- β-Si3N4(0001) surface terminated with 6.0 NH2 and 6.0 NH per nm², band of the Si-H stretch of SiH3 bonded to N (2 modes per cell) at the reacting site after the step N-H* + SiH3(NiPr2) → N-SiH3* + HNiPr2, computational cell 1.5 nm² in area: r²SCAN+rVV10 (remark: such values missed their lab check in r2SCAN+rVV10; the product may have lower forms) intensity-weighted ⟨ν̃_harm⟩ 2189 cm-1, anharmonic frequency (Morse estimate) 2112 cm-1, harmonic wavenumber ν̃ of the deuterated analogue (D instead of H) 1575 cm-1
- wurtzite AlN (P63mc), vacancy of Al next to interstitial H, charge +1, spin 3/2, about Cs symmetry, nucleus: Al with 4 N at 1.87 to 1.88 Å, 1.88 Å from the atom with the most spin, mean of 2 alike, the lower in isotropic coupling's size of 2 such: r²SCAN on HSE06 geometries (remark: a state with opposed spins is lower; the ground state is unsure; the isotropic part lacks core polarization) ²⁷Al isotropic hyperfine coupling constant -9.66 MHz, axial hyperfine coupling constant b of ²⁷Al with A∥ = a + 2b 0.33 MHz
- reaction CoCl2(g) → Co(s) + Cl2(g): r²SCAN+rVV10//rev-vdW-DF2 (remark: this method missed its lab check, putting depositions too far uphill) ΔEel for the reaction 1.02 eV, ΔG at 200 °C with each gas at 1 bar 1.23 eV, ΔG at 300 °C with each gas at 1 bar 1.28 eV, ΔG at 400 °C with each gas at 1 bar 1.32 eV
- wurtzite Al0.75Sc0.25N with P on 4.17% of the anion sites, stress-free, one quasi-random Al36Sc12P2N46 cell, single domain: r²SCAN+rVV10 (remark: not checked against measurements) piezoelectric stress constant e33 2.02 C m⁻², piezoelectric stress constant e31 -0.63 C m⁻², piezoelectric stress constant e15 -0.25 C m⁻², effective piezoelectric stress coefficient e31,f of a clamped film -1.55 C m⁻²
- the coincidence interface of Mo(110) with N-terminated TiN(111), matched at 14:13 surface cells, rotated by 0.8°, TiN strained by 0.2% and -2.7%: RPBE (remark: the same calculation in r2SCAN missed its lab check; an idealized interface) work of adhesion of the interface 3.98 J/m2, work of separation for cleavage at the interface, each surface retaining its interfacial atoms 4.40 J/m2
- cubic scandium trialuminide (No. 221), solute Ge atoms, element-rich limits at μi = μi(pure element) or where a vacancy formation energy reaches zero, other compounds neglected: PBEsol on r²SCAN geometries (remark: the same calculation in r2SCAN missed its lab check) Al-rich equilibrium activation enthalpy of diffusion via V_Al, with its most stable site as the zero of energy 2.47 eV, equilibrium activation energy Q for diffusion via Al vacancies in the Sc-rich limit, measured from its lowest-energy site 1.84 eV
- reaction LaCl⁻(g) → La(g) + Cl⁻(g): ωB97M-V//ωB97X-D3(BJ) (remark: not checked against measurements; includes a large, rough spin-orbit shift; an atom's spin-orbit lowering may be too small) dissociation energy at 0 K 2.42 eV
- amorphous InGaZnO4 with 6.9 OH per nm², reaction O-H* + BCl3 → O-BCl2* + HCl (first ligand exchange), 1.16 nm² cell: r²SCAN+rVV10 (remark: one patch of a glass that a learned potential made; other bonds change too; the saddle covers only part of the step) outward dipole change Δμ per cell (TS − initial surface) -0.37 e Å
- electron-induced cleavage of a free Ru(CO)4 molecule into neutral Ru(CO)3, the CO⁺ fragment ion and 2 outgoing electrons: PBE0-D3(BJ)//ωB97X-D3(BJ) (remark: not checked against measurements) 0 K thermochemical threshold energy 15.80 eV
- C (Fd-3m), Li on C's site, charge +1, 2 unpaired electrons, Li relaxed off the site, no free-carrier scattering, 1e20 defects/cm³: PBEsol (partly with r²SCAN force constants) + T-matrix and Boltzmann transport (remark: the same calculation in r2SCAN missed its lab check on dopants that give free carriers; leaves out scattering by the defect's spin or reorientation; from a small supercell, whose images affect the defect strongly; rough, as a distortion around the defect is nearly unstable) average phonon-defect relaxation rate 1/τ at 4 THz, mass mismatch only 0.0078 ns⁻¹, average phonon-defect relaxation rate 1/τ at 6 THz, mass mismatch only 0.040 ns⁻¹, average phonon-defect relaxation rate 1/τ at 8 THz, mass mismatch only 0.13 ns⁻¹, average phonon-defect relaxation rate 1/τ at 12 THz, mass mismatch only 0.71 ns⁻¹, average phonon-defect relaxation rate 1/τ at 16 THz, mass mismatch only 3.2 ns⁻¹, average phonon-defect relaxation rate 1/τ at 24 THz, mass mismatch only 14 ns⁻¹
- In-Ga-Zn oxide (amorphous, 4:2:3 metal atomic ratio), 11 non-hydroxyl O atoms (those within 4 Å of the defect) at interstitial H (charge -1; as a hydroxyl; nearest metals In at 2.6 Å, In at 2.7 Å, In at 3.0 Å, Zn at 3.0 Å and In at 3.2 Å): r²SCAN (remark: not checked against measurements; a learned potential made the glass; metals trap two of the electrons, and in HSE06 such forms are almost never as stable as charge +1; without the cell's charged background, about 0.2 eV higher per unit of positive charge) mean initial-state chemical shift in O 1s binding energy with respect to the same sites in the defect-free host -0.12 eV
- cubic rhodium aluminide (No. 221), disorder due to antisite defects, LRO parameter 0.51, ordered = 1, random = 0: PBEsol (remark: the lattice partly rebuilt itself on relaxing; a cell changed shape, which a film might not allow; not fully relaxed) typical Al–Al nearest-neighbor distance 2.68 Å, typical dNN(Al→Rh) 2.47 Å, typical Rh–Rh nearest-neighbor distance 2.71 Å
- splitting of chemisorbed AlClF2 into adsorbed AlClF and a fluorine adatom on Al-terminated RuAl(100): rev-vdW-DF2 length of the breaking Al-F bond in the transition state 3.24 Å, magnitude of the imaginary vibrational wavenumber at the saddle point, slab kept rigid 103 cm-1, net adsorbate charge at the transition state from Bader analysis -0.71 e, zero-point energy contribution to the forward activation barrier -0.03 eV
- the gas-phase reaction SiH3OCH(CH3)2 → CH3CHCH2 + SiH3OH: transition-state theory on r²SCAN-D4//PBE0-D3(BJ) with Lindemann falloff (remark: the same calculation in ωB97M-V missed its lab check on main-group rates) log10 of the rate constant in s⁻¹ at 300 °C in 100 Pa of N2 -7.2
- atomic F adsorbed on N-terminated ε-TaN(10-11): rev-vdW-DF2 (remark: this method missed its lab check) binding energy to the surface (negative if bound) -6.26 eV, ΔE_form (ref. HF(g) and H2(g)) -2.37 eV
- zinc-blende Ge0.5Si0.5, point defect Mg_Si, modeled as ordered, charge state q = -2: r²SCAN + T-matrix (remark: not checked against measurements; the change in the bonds probably reaches beyond the atoms calculated; the real, disordered material conducts heat much less well) frequency of resonant phonon scattering 2.3 THz
- bare Ru(0001) slab, Cl atom (in ClGe; bonded to Ge) of reacted GeCl4 (split into ClGe (on Ru) and 3 × Cl (on Ru)), adsorption density 0.99 nm⁻²: r²SCAN ΔSCF on r²SCAN+rVV10 geometries (remark: not checked against measurements; other products may be lower; a charge-transfer final state, so the main line may lie higher) Cl 2p3/2 binding energy shift relative to Cl bonded to Ge in gas-phase GeCl4 (work function of the adsorbate-free surface added) -3.24 eV, screening term in ΔEB(Cl 2p3/2) relative to Ge-bound Cl in GeCl4(g), with the adsorbate-free work function φ added to the Fermi-referenced EB -2.56 eV
- isolated slab with 8 metal-atom layers built from bulk P42/nmc Hf0.5Zr0.5O2 in the (112) orientation, indexed on a 3.6 × 3.6 × 5.2 Å cell, Hf and Zr in alternate planes, in-plane lattice relaxed, with areas as cut, bare: r²SCAN+rVV10 (remark: not checked against measurements) polymorph energy of the bulk from which the slab was cut, measured from the monoclinic (P21/c) bulk 94.9 meV per cation
- OH-terminated amorphous Al2O3 (7.2 OH nm⁻²), reaction O-H* + HfCl4 → O-HfCl3* + HCl at a full inhibitor layer of bis(dimethylamino)dimethylsilane (bound by SiMe2(NMe2)2 + H* → SiC4H12N* + C2H7N; 1.8 per nm²), 1.11 nm² of surface per supercell: HSE06-D3(BJ)//r²SCAN+rVV10 (remark: not checked against measurements; one patch of a glass that a learned potential made; the separated products may be too high; the slab has a lower form) reaction energy from the separated reactants to the separated products -0.42 eV
- amorphous HfO2 slab terminated by 6.7 F per nm², reaction F* + SiMe3(NMe2) → NMe2* + SiMe3F (SiMe3(NMe2) = (dimethylamino)trimethylsilane), 1.19 nm² of surface per supercell: r²SCAN+rVV10 (remark: one patch of a glass that a learned potential made; the slab has a lower form) length of the new N-Hf bond in the product 2.01 Å
- hydroxylated low-cristobalite SiO2(101) with 4.9 non-geminal silanols per nm², etch step (*O)3SiF + HF(g) + H2O(g) → (*O)2SiF2 + *OH + H2O(g) (HF breaking the Si-O back bond, with H2O as the proton's relay), periodic surface cell, 1.63 nm² in area: transition-state theory on ωB97M-V//r²SCAN+rVV10 with a CCSD(T) cluster correction (remark: r2SCAN+rVV10 missed its lab check on barriers; a lower path may exist; the products lie above the transition state) log10(k/s⁻¹) from the adsorbed state at 25 °C -12.6, log10(k/s⁻¹) from the adsorbed state at 250 °C -2.4, log10(k/s⁻¹) from the adsorbed state at 600 °C 3.0
- cubic yttrium sesquioxide (No. 206), point defect B_Y, substitutional site 8a, coordination number 6 with O ligands, mean bond length at the site 2.28 Å: HSE06 (remark: the host's gap may be too narrow) charge-state transition level (0/+1) referenced to the VBM 1.01 eV, donor ionization energy (0/+1) 4.65 eV
- zirconium-doped, cation-deficient GaN, hexagonal BN-like polymorph with planarity enforced, 6.25% dopant and 2.08% compensating vacancies on cation sites, zero pressure, one Ga44Zr3N48 SQS: r²SCAN (remark: not checked against measurements) a 3.324 Å, lattice constant c 4.784 Å
- AuAl (P21/m), r2SCAN structure, axes b < a < c: HSE06 resistivity scaling figure of merit ρλ (constant-λ approximation, from orientation-averaged σ) 13.7 ×10⁻¹⁶ Ω m²
- aqueous cleavage of the Si-O bond of SiH(SiH3)2-OH (a cluster model of silicon) by HF with H3O⁺, extra explicit H2O: 3, etchant: 1 mol/L, preassociated, mechanism: associative: LC-ωPBE-D3(BJ)/SMD//B3LYP-D4 (remark: this method missed its lab check) Gibbs free energy of association of the separated reactants into the reactant complex at 25 °C 27.6 kJ/mol, Gibbs energy change at 25 °C on going from the separated reactants to transition state 1 (Si-F formation accompanied by 3 H transfers) 43.1 kJ/mol, Gibbs free energy of the intermediate (adduct) relative to the separated reactants at 25 °C 24.6 kJ/mol, ΔG of the product complex vs. separated reactants (25 °C) 7.2 kJ/mol
- N loss from adsorbed MoNF4 to give MoF4* and N* on β-Mo2N(001) with Mo/N termination: harmonic transition-state theory on r²SCAN+rVV10//rev-vdW-DF2 (remark: the same calculation in rev-vdW-DF2 missed its lab check on barriers; may include the slab's own magnetism) log10(k1/s⁻¹), forward step, T = 200 °C -1.6, log10(k1/s⁻¹), forward step, T = 300 °C 1.0, log10(k1/s⁻¹), forward step, T = 400 °C 2.9, common logarithm of the rate constant of the back reaction in s⁻¹ per site, at 300 °C and unit coverages -3.6
- SiH3Cl* → SiH3* + Cl* on Ni/Si-terminated NiSi(111): optB88-vdW//rev-vdW-DF2 (remark: the same calculation in rev-vdW-DF2 missed its lab check; a lower path, on which other bonds change too, may exist) energy barrier for the surface reaction from the adsorbed initial state 0.55 eV, transition-state level on the energy profile, with the gas-phase reactant as zero 0.14 eV
- bare Cu(111) versus amorphous SiO2 with 4.1 OH per nm², initial uptake of (cyclopentadienyl)tris(dimethylamido)hafnium after the inhibitor aniline (100 Pa; a layer with a one-molecule gap in each cell wherever it stays), precursor at 10 Pa: transition-state theory on optB88-vdW//r²SCAN+rVV10 (no better than guessing on published processes) (remark: r2SCAN+rVV10 missed its lab check on sticking probabilities; first steps on ideal surfaces, not a film's selectivity; one patch of a glass that a learned potential made; the slab has a lower form; this approach missed its lab check on selectivity; uptake on Cu(111) is rough) base-10 logarithm of the uptake rate on Cu(111) relative to SiO2 at 150 °C -0.1, base-10 logarithm of the uptake rate on Cu(111) relative to SiO2 at 250 °C -0.8, base-10 logarithm of the uptake rate on Cu(111) relative to SiO2 at 350 °C -1.6
- layered hexagonal AlN doped with 8.33 cat% B, held flat, lattice-matched in plane to wurtzite (0001), biaxially strained by -2%, one SQS supercell (Al44B4N48): LDA (remark: not checked against measurements) energy relative to the wurtzite film 521.4 meV per formula unit
- Ca-substituted Ruddlesden-Popper Sr4Ti3O10 (4 Ca on Sr sites per 2 f.u.), lowest arrangement found, stress-free, space group Aea2, the ideal Ruddlesden-Popper cell's axes a ≤ b, single domain at 0 K and fixed strain: r²SCAN+rVV10 with PBEsol's Born charges and ε∞ (remark: this method missed its lab check; the Ruddlesden-Popper cell can't hold tilts that may lower it; the cell is polar, so this may be a frozen ferroelectric's response) smallest eigenvalue of the static dielectric tensor 38.1, intermediate principal static dielectric constant 112, largest eigenvalue of the static dielectric tensor 179
- carbon-doped oxide (SiCOH) with one CH3 per Si (amorphous Si22C22O33H66 model), reaction Si-O + H2O → Si-OH + H-O of one molecule with one Si-O bond, average of 3 typical bonds: r²SCAN on r²SCAN+rVV10 geometries (remark: the same calculation in r2SCAN+rVV10 missed its lab check on reaction energies; the glass is a bond-switching model) energy of the product minus that of the free molecule plus the empty glass 0.13 eV
- wurtzite GaN (P63mc), Zn on Ga's site, charge -1, no free-carrier scattering, 1e20 defects/cm³, averaged over directions: PBEsol (partly with r²SCAN force constants) + T-matrix and Boltzmann transport (remark: the same calculation in r2SCAN missed its lab check on dopants that give free carriers; the defect's scattering is probably a little low) lattice thermal conductivity (T = 300 K, boundary mean free path Λb = 20 nm) 18.4 W/m·K, lattice thermal conductivity (T = 300 K, boundary mean free path Λb = 100 nm) 47.4 W/m·K, lattice thermal conductivity (T = 300 K, boundary mean free path Λb = 1000 nm) 104 W/m·K